| compound | system | theory | remark | result |
|---|---|---|---|---|
| amorphous MoO3 with 4.1 OH per nm² (a model of molybdenum's native oxide) | reaction O-H* + Hf(OiPr)4 → O-Hf(OiPr)3* + iPrOH (Hf(OiPr)4 = tetraisopropoxohafnium), 1.46 nm² cell, gas at 10 Pa | transition-state theory on r2SCAN+rVV10 | this method missed its lab check on sticking probabilities; an upper limit; includes a rearrangement of the surface; no saddle was found; one patch of a glass that a learned potential made; with estimated vibrations | log10 of the net turnover frequency in s⁻¹ at 150 °C, neglecting competing reactions 4.1; log10 of the net turnover frequency in s⁻¹ at 250 °C, neglecting competing reactions 4.1; log10 of the net turnover frequency in s⁻¹ at 350 °C, neglecting competing reactions 4.0; log10 of the net turnover frequency in s⁻¹ at 450 °C, neglecting competing reactions 3.9 |
| a-Al2O3 slab with 7.2 surface OH per nm² | reaction O-[C2H5]* + MoO2Cl2 → O-MoO2Cl* + [C2H5]Cl at a full inhibitor layer of iodoethane (bound by EtI + H* → C2H5* + HI; 4.5 per nm²), in-plane cell area 1.11 nm², pressure of the gas 10 Pa | transition-state theory on r2SCAN+rVV10 | not checked against measurements; from a constrained structure, not a true saddle; one patch of a glass that a learned potential made; the slab has a lower form; with estimated vibrations | log10 of the net turnover frequency in s⁻¹ at 250 °C, neglecting competing reactions -5.8; log10 of the net turnover frequency in s⁻¹ at 400 °C, neglecting competing reactions -4.7; log10 of the net turnover frequency in s⁻¹ at 550 °C, neglecting competing reactions -4.0 |
| Cu (111), bare | reaction [C5H3N]H* + RuO4 → [C5H3N]ORuO2(OH)* at a full inhibitor layer of pyridine (bound by pyridine → C5H4N* + ½ H2; 4.7 per nm²), in-plane cell area 1.48 nm², pressure of the gas 10 Pa | transition-state theory on rev-vdW-DF2//r2SCAN+rVV10 | not checked against measurements; with estimated vibrations | log10 of the net turnover frequency in s⁻¹ at 150 °C, neglecting competing reactions 0.6; log10 of the net turnover frequency in s⁻¹ at 250 °C, neglecting competing reactions 2.6; log10 of the net turnover frequency in s⁻¹ at 350 °C, neglecting competing reactions 2.2 |
| a-SiO2 slab with 4.1 surface OH per nm² | reaction O-H* + Hf(MeCp)2Me(OMe) → O-Hf(MeCp)2Me* + MeOH (Hf(MeCp)2Me(OMe) = methoxo(methyl)bis(methylcyclopentadienyl)hafnium) at a full inhibitor layer of bis(dimethylamino)dimethylsilane (bound by SiMe2(NMe2)2 + H* → SiC4H12N* + C2H7N; 2.1 per nm²), less one molecule per cell,, in-plane cell area 1.45 nm², pressure of the gas 10 Pa | transition-state theory on ωB97M-V//r2SCAN+rVV10 | not checked against measurements; one patch of a glass that a learned potential made; the reference layer relaxed to a lower form; the slab has a lower form; with estimated vibrations | log10 of the net turnover frequency in s⁻¹ at 150 °C, neglecting competing reactions 0.1; log10 of the net turnover frequency in s⁻¹ at 250 °C, neglecting competing reactions -0.7; log10 of the net turnover frequency in s⁻¹ at 350 °C, neglecting competing reactions -1.2 |